With PBEsol, we obtain for monoclinic Ho₂MgTiO₆ (P2₁/m, No. 11) (remark: without LO-TO splitting) a highest Γ-point phonon frequency of 709 cm-1.

With r2SCAN+rVV10, we obtain for trigonal RbBe₂F₅ (P321, No. 150) (remark: without LO-TO splitting) a highest Γ-point phonon frequency of 985 cm-1.